crystal; system; method; shortest interfacial Si-Co bond, adsorbate Si to substrate Co [Å]
SiH2/CoSi2(111) adsorption system, bare substrate with Si-Co-Si trilayer termination; molecular adsorbate, areal density 0.91 nm⁻²; rev-vdW-DF2; 2.27